Computed values

LAK on r2SCAN geometries gives an O atom (bonded to 4 Zn; 2.72 Å from the defect) at interstitial H (charge -1; as H on metal; nearest metals Zn at 1.6 Å, In at 1.9 Å, Zn at 2.2 Å, In at 3.2 Å and In at 3.2 Å) in amorphous InZnO_x (In/Zn = 1/1) (remark: such values missed their lab check; a learned potential made the glass; usually not the lowest form at this charge) a quadrupole coupling C_Q of ¹⁷O of 2.63 MHz.
r2SCAN meta-GGA predicts that cleavage through a sheet of S on Rh sites in the (111) plane of Rh (rhodium metal) [Fm-3m] (4.0 S atoms/nm² (1 per 4 primitive surface cells), charge-neutral supercell, cleaved between atomic layers 2.19 Å apart) (remark: r2SCAN probably overstates the clean faces' magnetism) has a largest atomic magnetic moment (at a rigid opening of 2.2 Å) of 0.45 μB and a largest atomic magnetic moment (rigidly separated, far apart) of 0.46 μB.
LAK on r2SCAN geometries gives a Ga atom (bonded to 5 O; 3.46 Å from the defect) at interstitial H (charge -1; as H on metal; nearest metals Zn at 1.6 Å, In at 2.0 Å, In at 2.7 Å, Ga at 3.1 Å and In at 3.4 Å) in amorphous In-Ga-Zn oxide (In:Ga:Zn = 3:1:1) (remark: such values missed their lab check; a learned potential made the glass; usually not the lowest form at this charge) a quadrupole coupling C_Q of ⁷¹Ga of -10.7 MHz.
GGA-PBEsol predicts that (Zn, W) co-doped monoclinic Hf0.5Zr0.5O2 (P21/c) with 3.12% Zn and 3.12% W on the cation sites (σ = 0, single SQS configuration, Hf15Zr15ZnWO64) (remark: not checked against measurements) has a mean optical permittivity of 5.22.
HSE06 hybrid DFT gives a W–La defect pair (WHf–LaHf) in monoclinic hafnia [P2_1/c] (most favourable atomic arrangement for each defect charge) (remark: the supercell may bias an open shell's anisotropy; not checked against measurements) a change in formation energy at a hydrostatic volume change of -1.5% (charge 0) of 162 meV, a change in formation energy at a hydrostatic volume change of +1.5% (charge 0) of -182 meV, a change in formation energy at +2% biaxial strain in the (001) plane (charge 0) of -349 meV, a change in formation energy at -1% strain under uniaxial stress along [100] (charge 0) of 58 meV and a change in formation energy at +1% strain under uniaxial stress along [100] (charge 0) of -66 meV.
HSE06 hybrid DFT predicts that an As vacancy near the interface of Al2O3 on As-terminated In0.5Ga0.5As(001) (9.7 Å into the In0.5Ga0.5As from interface 1, the upper As-terminated (001) face of In0.5Ga0.5As against Al2O3, at a site bonded to 2 Ga + 2 In, Fermi level at the VBM of In0.5Ga0.5As, against grey As) (remark: one site in one model; not converged with the cell's size; not checked against measurements) has a formation energy (charge -1) of 3.53 eV.
r2SCAN on HSE06 geometries gives a Hf–F defect pair (HfSi–FO) in α-quartz silicon dioxide [P3_221] (charge 0, spin 1/2, about C1 symmetry, nucleus: O with 1 Si at 1.60 Å and 1 Hf at 1.91 Å, 4.58 Å from the atom with the most spin) (remark: this charge is never the stable one; in a test radical the isotropic part was over 25% off the all-electron value) an isotropic ¹⁷O hyperfine coupling a of -17.7 MHz and an axial ¹⁷O hyperfine coupling b (A∥ = a + 2b) of -3.43 MHz.
r2SCAN ΔSCF predicts that Nb on Ga's site in zinc-blende GaP [F-43m] (charge +2, atom: P with 1 Nb at 2.39 Å and 3 Ga at 2.43 Å, 2.4 Å from the defect) (remark: such values missed their lab check, which had only other elements; one k-point can split like atoms by about 0.3 eV) has a core-level P 2p binding-energy shift (relative to the perfect crystal) of 0.61 eV, an initial-state part of the P 2p shift (relative to the perfect crystal) of 0.70 eV and a final-state (screening) part of the P 2p shift (relative to the perfect crystal) of -0.09 eV.
binary-encounter-Bethe (BEB) theory on Hartree-Fock orbitals with an ωB97M-V threshold gives gaseous MoCl5(OMe2) (name: pentachloro(dimethyl ether)molybdenum) (remark: not checked against measurements; its ionization threshold is unsure) an electron-impact ionization rate coefficient (Maxwellian electrons, kT = 2 eV) of 3.8e-16 m³/s and an electron-impact ionization rate coefficient (Maxwellian electrons, kT = 3 eV) of 3.8e-15 m³/s.
LAK on r2SCAN geometries gives a Zn atom (bonded to 5 O at 1.93 to 2.14 Å) in amorphous GaZnO_x (Ga/Zn = 1/5) (pristine, quenched model 3) (remark: such values missed their lab check; a learned potential made the glass) a quadrupole coupling C_Q of ⁶⁷Zn of 6.6 MHz.
r2SCAN on HSE06 geometries predicts that interstitial Rh in wurtzite GaN [P63mc] (charge 0, spin 1/2, about C1 symmetry, nucleus: N with 3 Ga at 1.85 to 2.10 Å and 1 Rh at 1.92 Å, 1.92 Å from the atom with the most spin) (remark: the sign means little, as η is near 1) has a quadrupole coupling eQVzz/h of ¹⁴N of -0.99 MHz.
HSE06 hybrid DFT predicts that H substituting for Te (HTe) in magnesium cadmium telluride (Mg3CdTe4) [P-43m] (alloy with an ordered atomic arrangement) has a distance from the H atom to its nearest neighbour, Mg (charge +1) of 1.91 Å, a displacement of the H atom from the lattice site (charge +1) of 1.03 Å, a distance from the H atom to its nearest neighbour, Mg (charge -1) of 1.85 Å and a displacement of the H atom from the lattice site (charge -1) of 1.58 Å.
rev-vdW-DF2 predicts that the CH3CHCH2* → CH3CCH2* + H* step on the (001) face of Al/Cu-terminated η2-CuAl, indexed with b < c < a (remark: not checked against measurements) has a reaction energy (each species adsorbed separately) of 0.71 eV.
harmonic transition-state theory on rev-vdW-DF2 gives the reaction Zr(Cp)* + H* → Zr* + CpH* on Al-terminated D023-ZrAl3(110) (remark: this method missed its lab check on barriers; a lower minimum lies just before the saddle; only an estimate, as no saddle converged) a log10 of the forward rate constant in s⁻¹ (200 °C, per site at unit coverages) of -25.0, a log10 of the forward rate constant in s⁻¹ (300 °C, per site at unit coverages) of -18.3 and a log10 of the forward rate constant in s⁻¹ (400 °C, per site at unit coverages) of -13.7.
HSE06-D3(BJ)//r2SCAN+rVV10 predicts that the reaction Ga (adatom) + Si (top layer) → Ga (top layer) + Si (adatom) (an adatom's exchange into the top layer) on clean Si(001)-(2×1) under +1.5% biaxial strain (surface supercell of 2.44 nm²) (remark: not checked against measurements; a bare dimer is flat rather than buckled in some state; its electronic state is in doubt; on this stretched face a flat dimer may be lower) has an activation barrier (largest rise from a minimum to a saddle) of 1.42 eV and a reverse barrier (largest rise from a minimum to a saddle) of 0.92 eV.
HSE06 on r2SCAN geometries gives Zn2SnO4 (P4122), with 6.25% of Zn replaced by Ce (1.5 × 10^21 cm^-3) (ordered array of neutral impurities, 4 nearest-neighbor O, pure host's r2SCAN lattice, local symmetry 2, spin-orbit coupling neglected) (remark: this method missed its lab check) a computed change in the band gap on doping (between the host-like band edges) of 0.003 eV.
one-shot HSE06 on r2SCAN+rVV10 orbitals and geometries gives an unsupported thin film of zincblende ZnO (F-43m) cut parallel to (110), 10 cation layers thick (indices based on a 4.5 × 4.5 × 4.5 Å unit cell, 2×2 supercell, coverage of 3 H2O per 58 Å² on each side) (remark: the same calculation in r2SCAN+rVV10 missed its lab check) a surface energy (mean of both faces, relative to the crystal and free H2O at 0 K) of 0.07 J/m² and an energy change from the bare film (per H2O taken up, negative if favorable) of -1.157 eV.
PBEsol on r2SCAN geometries predicts that interstitial O at the coherent twin boundary on (10-11) in Ru (ruthenium metal) [P6_3/mmc] (remark: not checked against measurements) has a segregation energy (on the lowest site in the fault, negative if bound) of -0.835 eV.
B3LYP-D4/C-PCM gives the first transition state in the aqueous cleavage of the Sn-O bond of Sn(OH)3-OZn(OH)(H2O)2 (a cluster model of an oxide of In, Ga, Zn or Sn, such as IGZO or ITO) by H3PO4 (3 further explicit waters, etchant at 1 mol/L, a path on which the metal first binds the new group; at this point: Sn-O forms) a Sn-O distance (bond to the leaving group) of 2.047 Å, a magnitude of the imaginary frequency of 65 cm-1, a Sn-O distance (forming bond) of 3.041 Å and an angle between the forming bond and the bond to the leaving group of 70 degrees.
HSE06 on r2SCAN geometries predicts that a Ga atom (neighbours O at 1.82, 1.83, 1.87 and 1.92 Å; nearest metal Ga at 2.98 Å; 2.06 Å from the defect) at an O vacancy (charge +2; the missing O was bonded to 3 Ga; nearest metals Ga at 2.0 Å, Ga at 2.1 Å, Ga at 2.7 Å, Ga at 2.9 Å and Ga at 3.3 Å) in amorphous GaZnO_x (Ga/Zn = 5/1) (remark: such values missed their lab check; a learned potential made the glass; includes a lasting rearrangement of the glass) has a quadrupole coupling C_Q of ⁷¹Ga of 36.4 MHz and a field-gradient asymmetry η of 0.25.
r2SCAN+rVV10 predicts that an O atom (in O2Ru; bonded to Ru) of reacted RuO4 (split into O2Ru (on Si) and 2 × O (on Si)) on Si(100)-(2×1), with one F on each dimer atom (coverage 0.85 per nm²) (remark: other products may be lower) has a bond length O-Ru of 1.66 Å and a height above the adsorbate-free surface's top heavy atom of 0.6 Å.
ωB97M-V/SMD//B3LYP-D4 gives scission of the silicon–oxygen bond of Si(OH)3-OC(O)CH3, a cluster model of deposited SiO2, by HF2⁻ in water (associative pathway, 3 additional explicit waters, etchant concentration 1 mol/L) (remark: this method missed its lab check; the change with temperature is unreliable) a Gibbs energy barrier at 80 °C (largest rise from the reactants or any minimum reached first) of 34.8 kJ/mol and a log10 of the Eyring rate per bond in s⁻¹ (80 °C, 1 mol/L of etchant) of 7.7.
r2SCAN+rVV10 predicts that the band of the symmetric Si-C stretch of CH3 bonded to Mo and Si (one mode per cell) at the reacting site after the step SiHMe3 → SiMe3* + H* on adsorbate-free Mo(110) (simulation cell of 1.1 nm²) (remark: not checked against measurements; the product may have lower forms) has an infrared intensity (per cell, field normal to the surface) of 2.8 km/mol.
ωB97M(2) with measured sublimation enthalpies and rev-vdW-DF2's formation energy of the solid gives the reaction Ti(N(CH3)2)3Cp(g) + 1/3 Si3H8(g) → TiSi(s) + 3 CH3NCH2(g) + 5/2 C2H4(g) + 1/3 H2(g) (remark: the same calculation in ωB97M-V missed its lab check) a reaction enthalpy at 298 K of 3.53 eV.
LAK on r2SCAN geometries gives an O atom (bonded to 4 In at 2.21 to 2.40 Å) in amorphous In-Zn oxide (In:Zn = 2:1) (defect-free, quenched sample 6) (remark: such values missed their lab check; a learned potential made the glass) a quadrupole coupling C_Q of ¹⁷O of 2.13 MHz.
r2SCAN with semicore states gives an In atom (bonded to 5 O at 2.08 to 2.33 Å) in amorphous InGaO_x (In/Ga = 1/2) (pristine, quenched model 7) (remark: such values missed their lab check, which had only other elements; a learned potential made the glass) a quadrupole coupling C_Q of ¹¹⁵In of 337 MHz.
HSE06 hybrid DFT gives the polar Pca2₁ phase of ZrO2 with 12.5 cat.% Sc and 6.25 cat.% W (σ = 0, single SQS configuration, Zr26Sc4W2O64) (remark: not checked against measurements) a computed band gap (counting any defect levels) of 3.95 eV.
LAK with a full core hole on r2SCAN geometries gives an O atom (of a hydroxyl; neighbours Ga at 1.90 Å (which has 5 O), In at 2.09 Å (6 O); H at 0.983 Å; 0.98 Å from the defect) at interstitial H (charge +1; as a hydroxyl; nearest metals Ga at 2.5 Å, Ga at 2.6 Å, Ga at 2.6 Å, Zn at 2.7 Å and In at 2.8 Å) in amorphous indium gallium zinc oxide with an atomic ratio of In:Ga:Zn = 2:3:1 (remark: such values missed their lab check; a learned potential made the glass) a shift of the onset of the O K-edge absorption (relative to the same atom without the defect) of 2.41 eV and a shift of the centroid of the O K-edge absorption (relative to the same atom without the defect) of 1.38 eV.
rev-vdW-DF2//r2SCAN+rVV10 gives the reaction O-H* + Zr(NMe2)4 → O-Zr(NMe2)3* + HNMe2 (first ligand exchange) on bixbyite In2O3(111) ALD starting surface with 3.4 bridging hydroxyls (OH) per nm² (surface supercell of 1.78 nm²) (remark: not checked against measurements) an adsorption energy before reaction (negative if bound) of -1.80 eV, a reaction energy (from the separated reactants to the separated products) of -1.52 eV, a reaction energy (from the separated reactants to the adsorbed products, before desorption) of -2.22 eV and a desorption energy of the gaseous product of 0.70 eV.
DD-RSH-CAM predicts that Ni on Y's site in YAG (Y3Al5O12) [Ia-3d] (remark: less sure for a partly filled d or f shell; the host's gap may be too wide; this method missed its lab check) has a transition level above valence band (+1/0) of 2.00 eV, a transition level below conduction band (+1/0) of 6.08 eV, a transition level above valence band (0/-1) of 2.55 eV, a transition level below conduction band (0/-1) of 5.53 eV, a transition level above valence band (-1/-2) of 7.61 eV and a transition level below conduction band (-1/-2) of 0.47 eV.
r2SCAN on r2SCAN+rVV10 geometries gives a freestanding (010)-oriented film of θ-phase Al2O3 (C2/m, 7 cation layers thick) (clean slab, indexed to a 11.8 × 2.9 × 5.6 Å bulk cell) (remark: not checked against measurements) a surface energy (mean of both faces) of 1.92 J/m² and an energy relative to the bulk α (corundum, R-3c) phase of 603.7 meV per cation.
r2SCAN meta-GGA gives Mo substituting for Al at the (211) twin boundary in θ-CuAl2 (substitutional at the most open Al site, one solute per 0.74 nm²) (remark: not checked against measurements) a segregation energy from a substitutional site in bulk CuAl2 (negative if bound) of -0.16 eV.